DFT results

| Formula | Case | Theory | Remark | Result |
|---|---|---|---|---|
| (101)-oriented α-cristobalite SiO2 with surface fluorine at an areal density of 4.9 × 10¹⁴ cm⁻² | recoil ejection of Si from the surface, Si sitting 2.44 Å below the top atom, 4-fold coordinated to substrate O, kicked straight out along the normal, lateral cell area 1.63 nm², 0 K | r²SCAN+rVV10 on r²SCAN geometries | not checked against measurements | unrelaxed removal energy of neutral Si (all atoms fixed) 21.75 eV |
| Si(110), with one H on each top Si atom, then modified (added HCl: 4.8 per nm²) | recoil ejection of H from the surface, kick along the outward normal to the H atom, which has 1 H-Si bond to the surface and lies 0.81 Å below the highest atom, 1.25 nm² cell at 0 K | r²SCAN+rVV10 on r²SCAN geometries | the same calculation in r2SCAN missed its lab check on differences between elements' cohesive energies | unrelaxed removal energy of neutral H (all atoms fixed) 3.81 eV |
| initially bare Ru(0001), then modified (added F: 4.0 per nm²) | recoil ejection of F from the surface, kick along the outward normal to the F atom, which has 3 F-Ru bonds to the surface and lies 0.01 Å below the highest atom, 0.76 nm² cell at 0 K | PBEsol on r²SCAN geometries | the same calculation in r2SCAN missed its lab check on differences between elements' cohesive energies | unrelaxed removal energy of neutral F (all atoms fixed) 4.51 eV |
| initially bare Ge(100), with buckled dimers (p(2×2)), then modified (added HCl: 3.1 per nm²) | recoil ejection of Cl from the surface, kick along the outward normal to the Cl atom, which has 1 Cl-Ge bond to the surface and is outermost, 1.28 nm² cell at 0 K | r²SCAN | this method missed its lab check on differences between elements' cohesive energies | unrelaxed removal energy of neutral Cl (all atoms fixed) 3.63 eV |
| bare GaN(10-10) | recoil ejection of Ga from the surface, kick 25° from the outward normal at a random open azimuth to the Ga atom, which has 3 Ga-N bonds to the surface and lies 0.26 Å below the highest atom, 0.99 nm² cell at 0 K | r²SCAN | not checked against measurements | unrelaxed removal energy of neutral Ga (all atoms fixed) 8.93 eV |
| pristine Al(110) after an uptake of 17.8 O atoms nm⁻² | recoil ejection of O from the surface, topmost O, bonded to 2 Al atoms of the slab, initial velocity along the outward normal, 0.90 nm² supercell, T = 0 K | PBEsol on r²SCAN geometries | the same calculation in r2SCAN missed its lab check on differences between elements' cohesive energies | unrelaxed removal energy of neutral O (all atoms fixed) 9.19 eV |
| pristine Mo(100) after an uptake of 2.5 N atoms nm⁻² | recoil ejection of Mo from the surface, 0 K, 0.79 nm² cell, Mo kicked outward along the normal, 9 Mo-Mo and 2 Mo-N bonds to the surface, 0.47 Å below the topmost atom | r²SCAN | this method missed its lab check on differences between elements' cohesive energies; r2SCAN probably overstates the slab's magnetism | unrelaxed removal energy of neutral Mo (all atoms fixed) 6.83 eV |
| (100) surface of TiN, initially bare, with 1.4 fluorine atoms added per square nanometer | recoil ejection of TiF from the surface, 0.71 nm² cell, 0 K, initial velocity along the outward normal given to the whole TiF unit, which is anchored by 5 Ti-N bonds and whose Ti sits 1.83 Å below the top atom | RPBE on r²SCAN geometries | not checked against measurements | rigid separation energy of neutral TiF from the surface (no atoms relaxed) 7.50 eV |
| NH2/NH-terminated a-Si3N4, reconstructed, then dosed with HCl at 0.9 nm⁻² | recoil ejection of SiCl from the surface, 1.16 nm² cell, 0 K, initial velocity along the outward normal given to the whole SiCl unit, which is anchored by 3 Si-N bonds and whose Si sits 2.31 Å below the top atom | r²SCAN+rVV10 on r²SCAN geometries | not checked against measurements; a learned potential made the glass | rigid separation energy of neutral SiCl from the surface (no atoms relaxed) 12.47 eV |
| fluorinated cubic bixbyite In2O3(111) with 3.4 bridging F/nm² | recoil ejection of O from the surface, kick 50° from the outward normal at a random open azimuth to the O atom with 3 O-In bonds to the surface, 0.63 Å below the highest atom, 1.78 nm² cell at 0 K | RPBE on r²SCAN geometries | not checked against measurements | unrelaxed removal energy of neutral O (all atoms fixed) 5.55 eV |
| fluorinated anatase TiO2(001), with 4.7 terminal F per nm² | recoil ejection of Ti from the surface, Ti sitting 1.67 Å below the top atom, 5-fold coordinated to substrate O, kicked straight out along the normal, lateral cell area 1.28 nm², 0 K | r²SCAN+rVV10 on r²SCAN geometries | not checked against measurements; the free atom's calculated spin isn't the real one's | unrelaxed removal energy of neutral Ti (all atoms fixed) 22.07 eV |
| initially clean amorphous InGaZnO4 in which O is replaced by 2 F, 3.4 per square nanometre | recoil ejection of ZnF from the surface, kick along the outward normal to the group ZnF as a whole with ligands that it shared with its neighbours, which has 2 Zn-O, 2 Zn-F and 1 F-Ga bonds to the surface and whose Zn lies 1.20 Å below the highest atom, 1.16 nm² cell at 0 K | r²SCAN | not checked against measurements; a learned potential made the glass | rigid separation energy of neutral ZnF from the surface (no atoms relaxed) 8.74 eV |
| rearranged form of amorphous HfO2 with F, then modified (added HF: 5.0 per nm²) | recoil ejection of H from the surface, H knocked outward at 0° to the surface normal, starting 2.36 Å below the highest atom, 1 H-F bond to the substrate, 1.19 nm² supercell at 0 K | HSE06 on r²SCAN geometries | not checked against measurements; a learned potential made the glass | unrelaxed removal energy of neutral H (all atoms fixed) 6.66 eV |
| pristine Cu(111) after an uptake of 9.1 H atoms nm⁻² | recoil ejection of Cu from the surface, 0 K, 0.66 nm² cell, Cu kicked outward along the normal, 9 Cu-Cu and 2 Cu-H bonds to the surface, 0.93 Å below the topmost atom | r²SCAN | this method missed its lab check on differences between elements' cohesive energies | unrelaxed removal energy of neutral Cu (all atoms fixed) 4.99 eV |
| Si0.5Ge0.5(100)-(2×1), with one H on each dimer atom | recoil ejection of SiH from the surface, kick along the outward normal to the group SiH as a whole, which has 2 Si-Ge and 1 Si-Si bonds to the surface and whose Si lies 1.50 Å below the highest atom, 1.22 nm² cell at 0 K | HSE06 on r²SCAN geometries | not checked against measurements | rigid separation energy of neutral SiH from the surface (no atoms relaxed) 6.83 eV |
| AlN(10-10), with one OH on each top Al and one H on each top N | recoil ejection of H from the surface, kick along the outward normal to the H atom, which has 1 H-O bond to the surface and is outermost, 0.93 nm² cell at 0 K | HSE06 on r²SCAN geometries | not checked against measurements | unrelaxed removal energy of neutral H (all atoms fixed) 5.52 eV |
| adsorbate-free Ni(110) | recoil ejection of Ni from the surface, kick along the outward normal to the outermost Ni, 7 Ni-Ni bonds to the surface, 0.68 nm² cell at 0 K | r²SCAN | this method missed its lab check on differences between elements' cohesive energies | unrelaxed removal energy of neutral Ni (all atoms fixed) 5.14 eV |
| hydroxylated MgO(111), with 13.1 bridging OH per nm² | recoil ejection of H from the surface, kick along the outward normal to the H atom, which has 1 H-O bond to the surface and is outermost, 0.91 nm² cell at 0 K | PBEsol on r²SCAN geometries | not checked against measurements | unrelaxed removal energy of neutral H (all atoms fixed) 5.53 eV |
| fluorinated cubic bixbyite Y2O3(111) with 3.1 bridging F/nm² | recoil ejection of O from the surface, O sitting 1.78 Å below the top atom, 4-fold coordinated to substrate Y, kicked straight out along the normal, lateral cell area 1.94 nm², 0 K | r²SCAN+rVV10 on r²SCAN geometries | not checked against measurements | unrelaxed removal energy of neutral O (all atoms fixed) 9.93 eV |
| pristine W(110) after an uptake of 7.1 Cl atoms nm⁻² | recoil ejection of W from the surface, 0 K, 0.85 nm² cell, W kicked outward along the normal, 10 W-W and 2 W-Cl bonds to the surface, 1.93 Å below the topmost atom | r²SCAN+rVV10 on r²SCAN geometries | the same calculation in r2SCAN missed its lab check on differences between elements' cohesive energies; the free atom's calculated spin isn't the real one's | unrelaxed removal energy of neutral W (all atoms fixed) 9.64 eV |
| rearranged form of fluorinated wurtzite ZnO(10-10), with F | recoil ejection of ZnF from the surface, kick along the outward normal to the group ZnF as a whole with ligands that it shared with its neighbours, which has 3 Zn-F, 1 Zn-O and 1 F-Zn bonds to the surface and whose Zn lies 1.34 Å below the highest atom, 1.34 nm² cell at 0 K | HSE06 on r²SCAN geometries | not checked against measurements | rigid separation energy of neutral ZnF from the surface (no atoms relaxed) 7.72 eV |
| rearranged form of amorphous Al2O3 with OH, then modified (OH replaced by Br: 0.9 per nm²) | recoil ejection of Br from the surface, kick along the outward normal to the Br atom, which has 1 Br-Al bond to the surface and lies 0.55 Å below the highest atom, 1.11 nm² cell at 0 K | PBEsol on r²SCAN geometries | not checked against measurements; a learned potential made the glass | unrelaxed removal energy of neutral Br (all atoms fixed) 5.09 eV |
| initially bare cubic TaN(100), then modified (N replaced by O: 1.3 per nm²) | recoil ejection of O from the surface, T = 0 K, cell area A = 0.77 nm², outward recoil ⊥ surface, outermost O bound to 1 surface Ta | r²SCAN | not checked against measurements | unrelaxed removal energy of neutral O (all atoms fixed) 8.78 eV |
| hydroxylated β-Ga2O3(010), with 5.8 terminal OH and 5.8 bridging OH per nm² | recoil ejection of H from the surface, T = 0 K, cell area A = 1.37 nm², outward recoil ⊥ surface, outermost H bound to 1 surface O | PBEsol on r²SCAN geometries | not checked against measurements | unrelaxed removal energy of neutral H (all atoms fixed) 5.68 eV |